Formula	Symmetry	Case	Theory	Remark	Result
MgY2S3	P-3m1	-	DFT (PBEsol)	-	enthalpy of formation -1.91 eV per atom
NbMoSi	Pnma	(001) surface, 4.0 Å film	vdW-DF-cx	-	work function 4.13 eV
F8Ge2Zr	C2/m	substitutional O on the F site (OF) (site 3 of 3), substituted fraction x = 1/32	hybrid DFT (HSE06)	doubtful	calculated widest DOS gap near the Fermi level EF 2.426 eV
S8TaZr3	R-3m	2D slab, 3L	r²SCAN+D3(BJ)	-	density of states N(E) averaged over approximately EF ± 0.2 eV 0.345 states/eV per atom
Ni3V	-	film, in (10-10) orientation,, ~8 Å thick, outermost Ni replaced by Pd	DFT (PBEsol)	-	mean NN distance 2.396 Å; out-of-plane distance between the outermost atoms 7.378 Å; distance from a substituent to the closest unsubstituted atom of the slab 2.481 Å
AgCuF6	R-3	-	DFT (PBEsol)	without LO-TO splitting	top zone-centre optical mode 532 cm⁻¹
B2Ga2InSb5	R3m	-	DFT (PBEsol)	-	enthalpy of formation 0.29 eV per atom
Cd4ZnS5	Imm2	-	SG4	-	me* 0.12 m0
LiNbO3-type O3TiZn	R3c	substitutional Mn on the Zn site (MnZn), with 12.5% manganese	PBEsol+DMFT	-	maximum dynamically screened moment of a d shell in the paramagnetic state 4.775 μB; highest instantaneous on-site magnetic moment of the d electrons 4.798 μB
NiCO5	P1	sheet, 1 layer	rVV10	-	cleavage energy 0.29 J/m^2
Fe8V4Y	I4/mmm	neutral Fe vacancy (Vac_{Fe}) (site 2 of 2), 26-atom supercell	DFT (r2SCAN)	doubtful	density of states N(E) averaged over approximately EF ± 0.4 eV 0.779 states/eV per atom; spin polarization near the Fermi level -13.03 %; cell spin magnetic moment 19.22 μB; maximum spin magnetic moment on a single atom 2.634 μB
Cl19Cs8In4Se	I4/mmm	-	SCAN	-	maximum spin magnetic moment on a single atom 0.506 μB
CSi	P3m1	substitutional Ni on the Si site (NiSi) (site 5 of 5), substituted fraction x = 1/35	DFT (r2SCAN)	-	cell spin magnetic moment 2 μB; maximum spin magnetic moment on a single atom 1.036 μB
LiYF4	I41/a	neutral Y-on-Li antisite, 24-atom cell, from the pure elements	r²SCAN-L	doubtful: it includes the strain energy of another functional's geometry	defect formation energy 3.33 eV
CuHfSc	I4mm	-	DFT (r2SCAN)	-	calculated energy band gap 0.00 eV
LiRhSe2	P-3m1	(10-10) surface, 13.0 Å film	MS2	-	valence band maximum below the vacuum level 5.53 eV
RhSi2Ti2	C2/m	-	PET-OMat-S (machine-learned potential)	-	enthalpy of formation -0.84 eV per atom
ordered InGaS1.5Se1.5(100) surface	C2	slab thickness = 9.5 Å	DFT (PBEsol)	-	mean NN distance 2.443 Å; separation of the film's two opposite outermost atomic planes 7.933 Å; minimum distance between any two atoms 2.313 Å
CaMg2O7Ti2	Imm2	substitutional La on the Ca site (LaCa), substituted fraction x = 1/4	DFT (r2SCAN)	-	cell spin magnetic moment 1 μB; maximum spin magnetic moment on a single atom 0.105 μB
MnPt4Pd3	I4/mmm	-	vdW-DF2	-	magnetization M 0.59 Bohr magnetons per atom
Al3FeLa3Si2	P31m	-	DFT (r2SCAN)	-	density of states N(E) averaged over approximately EF ± 0.4 eV 0.516 states/eV per atom
Hf2N6NbSc3(010) surface	C2/m	slab thickness = 4.7 Å	hybrid DFT (HSE06)	-	work function 2.83 eV
NaCrF6	Fm-3m	(001) surface, 12.2 Å film	DFT (PBEsol)	-	work function 7.33 eV
ordered In0.375Ga0.125Al0.5P	Pm	neutral P vacancy (VP) (site 3 of 8), 32-atom cell, chemical potentials of the pure elements	SevenNet-0+D3(BJ) (machine-learned potential)	-	defect formation energy 2.58 eV